First-principles data

G0W0@ωB97X-D3(BJ)//ωB97X-D3(BJ) gives gaseous TaCl4(SMe) (name: tetrachloro(methanethiolato)tantalum) (remark: not checked against measurements) a binding energy of occupied level 7 (counted from the highest, with levels of like energy grouped) of 13.1 eV, a binding energy of occupied level 8 (counted from the highest, with levels of like energy grouped) of 13.7 eV, a binding energy of occupied level 9 (counted from the highest, with levels of like energy grouped) of 14.1 eV, a binding energy of occupied level 10 (counted from the highest, with levels of like energy grouped) of 14.7 eV, a binding energy of occupied level 11 (counted from the highest, with levels of like energy grouped) of 15.6 eV and a binding energy of occupied level 12 (counted from the highest, with levels of like energy grouped) of 20.6 eV.

G0W0@ωB97X-D3(BJ)//ωB97X-D3(BJ) gives gaseous IrCp(C2H4) (name: (cyclopentadienyl)(ethylene)iridium) (remark: not checked against measurements) a binding energy of occupied level 7 (counted from the highest, with levels of like energy grouped) of 12.2 eV, a binding energy of occupied level 8 (counted from the highest, with levels of like energy grouped) of 13.5 eV, a binding energy of occupied level 9 (counted from the highest, with levels of like energy grouped) of 13.7 eV, a binding energy of occupied level 10 (counted from the highest, with levels of like energy grouped) of 14.3 eV, a binding energy of occupied level 11 (counted from the highest, with levels of like energy grouped) of 14.6 eV and a binding energy of occupied level 12 (counted from the highest, with levels of like energy grouped) of 15.1 eV.

G0W0@ωB97X-D3(BJ)//ωB97X-D3(BJ) predicts that gaseous Sb(CF3)2 (name: bis(trifluoromethyl)antimony) (remark: not checked against measurements) has a binding energy of occupied level 7 (counted from the highest, with levels of like energy grouped) of 16.3 eV, a binding energy of occupied level 8 (counted from the highest, with levels of like energy grouped) of 16.9 eV, a binding energy of occupied level 9 (counted from the highest, with levels of like energy grouped) of 16.9 eV, a binding energy of occupied level 10 (counted from the highest, with levels of like energy grouped) of 19.3 eV, a binding energy of occupied level 11 (counted from the highest, with levels of like energy grouped) of 20.2 eV and a binding energy of occupied level 12 (counted from the highest, with levels of like energy grouped) of 20.8 eV.

G0W0@ωB97X-D3(BJ)//ωB97X-D3(BJ) predicts that gaseous InCl(OMe) (name: chloro(methoxo)indium) (remark: not checked against measurements) has a binding energy of occupied level 7 (counted from the highest, with levels of like energy grouped) of 13.2 eV, a binding energy of occupied level 8 (counted from the highest, with levels of like energy grouped) of 14.9 eV, a binding energy of occupied level 9 (counted from the highest, with levels of like energy grouped) of 15.4 eV, a binding energy of occupied level 10 (counted from the highest, with levels of like energy grouped) of 15.8 eV, a binding energy of occupied level 11 (counted from the highest, with levels of like energy grouped) of 21.8 eV and a binding energy of occupied level 12 (counted from the highest, with levels of like energy grouped) of 23.9 eV.

G0W0@ωB97X-D3(BJ)//ωB97X-D3(BJ) gives gaseous Hf(NMe2)2(OiPr) (name: bis(dimethylamido)(isopropoxo)hafnium) (remark: not checked against measurements) a binding energy of occupied level 7 (counted from the highest, with levels of like energy grouped) of 12.8 eV, a binding energy of occupied level 8 (counted from the highest, with levels of like energy grouped) of 13.0 eV, a binding energy of occupied level 9 (counted from the highest, with levels of like energy grouped) of 13.5 eV, a binding energy of occupied level 10 (counted from the highest, with levels of like energy grouped) of 13.7 eV, a binding energy of occupied level 11 (counted from the highest, with levels of like energy grouped) of 14.8 eV and a binding energy of occupied level 12 (counted from the highest, with levels of like energy grouped) of 15.2 eV.

G0W0@ωB97X-D3(BJ)//ωB97X-D3(BJ) predicts that gaseous CrO2(OH)(OtBu) (name: (tert-butoxo)(hydroxo)dioxochromium) (remark: not checked against measurements) has a binding energy of occupied level 7 (counted from the highest, with levels of like energy grouped) of 13.5 eV, a binding energy of occupied level 8 (counted from the highest, with levels of like energy grouped) of 13.6 eV, a binding energy of occupied level 9 (counted from the highest, with levels of like energy grouped) of 13.7 eV, a binding energy of occupied level 10 (counted from the highest, with levels of like energy grouped) of 14.0 eV, a binding energy of occupied level 11 (counted from the highest, with levels of like energy grouped) of 14.1 eV and a binding energy of occupied level 12 (counted from the highest, with levels of like energy grouped) of 14.4 eV.

G0W0@ωB97X-D3(BJ)//ωB97X-D3(BJ) predicts that gaseous Ni(CO)3(N2) (name: tricarbonyl(dinitrogen)nickel) (remark: not checked against measurements) has a binding energy of occupied level 7 (counted from the highest, with levels of like energy grouped) of 16.6 eV, a binding energy of occupied level 8 (counted from the highest, with levels of like energy grouped) of 17.0 eV, a binding energy of occupied level 9 (counted from the highest, with levels of like energy grouped) of 19.1 eV, a binding energy of occupied level 10 (counted from the highest, with levels of like energy grouped) of 19.8 eV, a binding energy of occupied level 11 (counted from the highest, with levels of like energy grouped) of 35.1 eV and a binding energy of occupied level 12 (counted from the highest, with levels of like energy grouped) of 35.2 eV.

G0W0@ωB97X-D3(BJ)//ωB97X-D3(BJ) predicts that gaseous WI3 (name: tungsten triiodide) (remark: not checked against measurements) has a binding energy of occupied level 7 (counted from the highest, with levels of like energy grouped) of 11.1 eV, a binding energy of occupied level 8 (counted from the highest, with levels of like energy grouped) of 11.4 eV, a binding energy of occupied level 9 (counted from the highest, with levels of like energy grouped) of 11.8 eV, a binding energy of occupied level 10 (counted from the highest, with levels of like energy grouped) of 12.4 eV, a binding energy of occupied level 11 (counted from the highest, with levels of like energy grouped) of 12.7 eV and a binding energy of occupied level 12 (counted from the highest, with levels of like energy grouped) of 21.2 eV.

G0W0@ωB97X-D3(BJ)//ωB97X-D3(BJ) predicts that gaseous CH2tBu (name: neopentyl radical) (remark: not checked against measurements) has a binding energy of occupied level 7 (counted from the highest, with levels of like energy grouped) of 15.1 eV, a binding energy of occupied level 8 (counted from the highest, with levels of like energy grouped) of 15.6 eV, a binding energy of occupied level 9 (counted from the highest, with levels of like energy grouped) of 18.0 eV, a binding energy of occupied level 10 (counted from the highest, with levels of like energy grouped) of 21.2 eV, a binding energy of occupied level 11 (counted from the highest, with levels of like energy grouped) of 22.3 eV and a binding energy of occupied level 12 (counted from the highest, with levels of like energy grouped) of 25.9 eV.

G0W0@ωB97X-D3(BJ)//ωB97X-D3(BJ) predicts that gaseous GeH2(NMe3) (name: dihydrido(trimethylamine)germanium) has a binding energy of occupied level 7 (counted from the highest, with levels of like energy grouped) of 15.2 eV, a binding energy of occupied level 8 (counted from the highest, with levels of like energy grouped) of 16.9 eV and a binding energy of occupied level 9 (counted from the highest, with levels of like energy grouped) of 17.9 eV.

G0W0@ωB97X-D3(BJ)//ωB97X-D3(BJ) predicts that gaseous SnMe2(OH) (name: hydroxodimethyltin) (remark: not checked against measurements) has a binding energy of occupied level 7 (counted from the highest, with levels of like energy grouped) of 13.7 eV, a binding energy of occupied level 8 (counted from the highest, with levels of like energy grouped) of 14.0 eV, a binding energy of occupied level 9 (counted from the highest, with levels of like energy grouped) of 14.2 eV, a binding energy of occupied level 10 (counted from the highest, with levels of like energy grouped) of 14.5 eV, a binding energy of occupied level 11 (counted from the highest, with levels of like energy grouped) of 14.5 eV and a binding energy of occupied level 12 (counted from the highest, with levels of like energy grouped) of 16.3 eV.

G0W0@ωB97X-D3(BJ)//ωB97X-D3(BJ) gives gaseous AsH(tBu) (name: (tert-butyl)hydridoarsenic) (remark: not checked against measurements) a binding energy of occupied level 7 (counted from the highest, with levels of like energy grouped) of 13.3 eV, a binding energy of occupied level 8 (counted from the highest, with levels of like energy grouped) of 13.9 eV, a binding energy of occupied level 9 (counted from the highest, with levels of like energy grouped) of 15.2 eV, a binding energy of occupied level 10 (counted from the highest, with levels of like energy grouped) of 15.4 eV, a binding energy of occupied level 11 (counted from the highest, with levels of like energy grouped) of 17.5 eV and a binding energy of occupied level 12 (counted from the highest, with levels of like energy grouped) of 19.5 eV.